With r2SCAN-D4//ωB97X-D3(BJ), we obtain for the gas-phase dissociative electron attachment e⁻ + GeOI2 → GeOI⁻ + I (remark: not checked against measurements) a thermochemical threshold energy at 0 K of -1.34 eV.